According to PBE+D3(BJ), Sr2CuO2Br in R-3m has a m$_e$* of 0.98 mₑ.